Simulation summary

Compound & Space group & Functional & Remark & X-ray absorption cross section at the first maximum of the oxygen K edge from the Bethe–Salpeter equation [Mb] \\
\hline
barium strontium zirconium oxide BaSrZr$_2$O$_6$ & I4mm & the Bethe-Salpeter equation for an X-ray absorption spectrum (on r²SCAN's bands) & at one of O's 2 sites & 2.17 \\